First-principles data

Task: estimate the a learned potential (on structures that it relaxed and DFT didn't) result for Ga₄V₂O₉ [P-3c1, #165] (ion: H, by: interstitial, directions: 1).
Answer: migration barrier for interstitial H along the easiest path, by a learned potential 0.774 eV

Q: What does a learned potential (on structures that it relaxed and DFT didn't) give for ferroelectric LiTaO3 [R3c] (ion: H, by: interstitial, directions: 1)?
A: The migration barrier for interstitial H along the easiest path, by a learned potential is 0.526 eV.

Task: estimate the a learned potential (on structures that it relaxed and DFT didn't) result for Pd5B [P21/c] (ion: H, by: interstitial, directions: 1).
Answer: migration barrier for interstitial H along the easiest path, by a learned potential 0.19 eV